{"formula": "amorphous InGaZnO4 of low density (5.53 g/cm³)", "case": "Ga atom (with a share of the trapped electrons; neighbours O at 1.89, 1.91 and 1.94 Å; nearest metal Zn at 2.55 Å; 1.39 Å from the defect) at an O vacancy (charge 0; the missing O was bonded to 2 In, 1 Ga and 1 Zn; nearest metals Ga at 1.4 Å, Zn at 1.6 Å, In at 2.5 Å, In at 2.9 Å and Ga at 3.1 Å)", "xc": "HSE06 on r²SCAN geometries", "remark": "such values missed their lab check; a learned potential made the glass; the sign means little, as η is near 1", "nuclear quadrupole coupling constant C_Q of ⁷¹Ga [MHz]": 16.4, "η_Q": 0.90}
{"formula": "amorphous Ga-Zn oxide (Ga:Zn = 1:2)", "case": "Ga atom (bonded to 4 O; 3.87 Å from the defect) at an O vacancy (charge +2; the missing O was bonded to 2 Ga and 2 Zn; nearest metals Ga at 2.1 Å, Zn at 2.4 Å, Zn at 2.8 Å, Ga at 3.0 Å and Zn at 3.4 Å)", "xc": "LAK on r²SCAN geometries", "remark": "such values missed their lab check; a learned potential made the glass; includes a lasting rearrangement of the glass", "nuclear quadrupole coupling constant C_Q of ⁷¹Ga [MHz]": -16.4}
{"formula": "a-In–Ga–Zn–O with cation ratio In:Ga:Zn = 1:3:2", "case": "Ga atom (neighbours O at 1.80, 1.83 and 1.88 Å; H at 1.63 Å; nearest metal Ga at 3.05 Å; 1.63 Å from the defect) at an O vacancy holding two H (charge 0; as two H on metals; the missing O was bonded to 2 Ga and 1 Zn; nearest metals Ga at 1.9 Å, Ga at 2.0 Å, Zn at 2.2 Å, Ga at 3.1 Å and Ga at 3.2 Å)", "xc": "LAK on r²SCAN geometries", "remark": "such values missed their lab check; a learned potential made the glass", "nuclear quadrupole coupling constant C_Q of ⁷¹Ga [MHz]": 24.7, "η_Q": 0.36}
{"formula": "am-Ga2O3", "case": "Ga atom (bonded to 4 O; 3.25 Å from the defect) at an O vacancy holding one H (charge -1; as H on metal; the missing O was bonded to 3 Ga; nearest metals Ga at 1.3 Å, Ga at 1.8 Å, Ga at 2.5 Å, Ga at 3.0 Å and Ga at 3.1 Å)", "xc": "HSE06 on r²SCAN geometries", "remark": "such values missed their lab check; a learned potential made the glass; metals trap two of the electrons, and in HSE06 such forms are almost never as stable as charge +1", "nuclear quadrupole coupling constant C_Q of ⁷¹Ga [MHz]": -7.0}
{"formula": "amorphous In-Ga-Zn oxide (In:Ga:Zn = 1:2:1)", "case": "Ga atom (bonded to 5 O; 3.10 Å from the defect) at interstitial H (charge -1; as H on metal; nearest metals Ga at 1.5 Å, Ga at 2.7 Å, In at 2.8 Å, Ga at 3.0 Å and Ga at 3.0 Å)", "xc": "r²SCAN", "remark": "such values missed their lab check; a learned potential made the glass; usually not the lowest form at this charge; includes a lasting rearrangement of the glass", "nuclear quadrupole coupling constant C_Q of ⁷¹Ga [MHz]": -8.7, "η_Q": 0.74}
{"formula": "a-In–Ga–Zn–O with cation ratio In:Ga:Zn = 1:3:6", "case": "Ga atom (bonded to 4 O; 3.75 Å from the defect) at interstitial H (charge +1; as a hydroxyl; nearest metals Ga at 2.4 Å, Zn at 2.4 Å, Ga at 2.6 Å, In at 2.9 Å and Ga at 3.1 Å)", "xc": "HSE06 on r²SCAN geometries", "remark": "such values missed their lab check; a learned potential made the glass", "nuclear quadrupole coupling constant C_Q of ⁷¹Ga [MHz]": -25.2}
{"formula": "indium gallium oxide (amorphous, 3 In per 1 Ga)", "case": "Ga atom (bonded to 4 O; 3.20 Å from the defect) at interstitial H (charge -1; as a hydroxyl; nearest metals In at 2.6 Å, In at 2.6 Å, In at 3.2 Å, Ga at 3.2 Å and In at 3.3 Å)", "xc": "LAK on r²SCAN geometries", "remark": "such values missed their lab check; a learned potential made the glass; it may ionize in a larger cell; metals trap two of the electrons, and in HSE06 such forms are almost never as stable as charge +1", "nuclear quadrupole coupling constant C_Q of ⁷¹Ga [MHz]": 20.4}
{"formula": "indium gallium oxide (amorphous, 1 In per 5 Ga)", "case": "Ga atom (bonded to 4 O; 2.52 Å from the defect) at interstitial H (charge -1; as a hydroxyl; nearest metals Ga at 2.5 Å, In at 2.5 Å, Ga at 2.5 Å, Ga at 2.8 Å and In at 2.9 Å)", "xc": "HSE06 on r²SCAN geometries", "remark": "such values missed their lab check; a learned potential made the glass; metals trap two of the electrons, and in HSE06 such forms are almost never as stable as charge +1", "nuclear quadrupole coupling constant C_Q of ⁷¹Ga [MHz]": 4.1}
{"formula": "amorphous Ga-Zn oxide (Ga:Zn = 5:1)", "case": "Ga atom (with a share of the trapped electrons; neighbours O at 1.90, 1.98 and 1.98 Å; nearest metal Ga at 2.58 Å; 1.62 Å from the defect) at an O vacancy (charge 0; the missing O was bonded to 2 Ga and 1 Zn; nearest metals Ga at 1.6 Å, Ga at 1.8 Å, Zn at 2.5 Å, Ga at 3.0 Å and Ga at 3.3 Å)", "xc": "LAK on r²SCAN geometries", "remark": "such values missed their lab check; a learned potential made the glass", "nuclear quadrupole coupling constant C_Q of ⁷¹Ga [MHz]": 32.7, "η_Q": 0.44}
{"formula": "a-In–Ga–Zn–O with cation ratio In:Ga:Zn = 1:1:4", "case": "Ga atom (bonded to 4 O; 3.14 Å from the defect) at an O vacancy holding two H (charge +2; as one H on metal and a hydroxyl; the missing O was bonded to 1 In and 3 Zn; nearest metals Zn at 1.9 Å, Zn at 2.0 Å, Zn at 2.4 Å, In at 2.6 Å and Ga at 3.1 Å)", "xc": "LAK on r²SCAN geometries", "remark": "such values missed their lab check; a learned potential made the glass", "nuclear quadrupole coupling constant C_Q of ⁷¹Ga [MHz]": 10.3}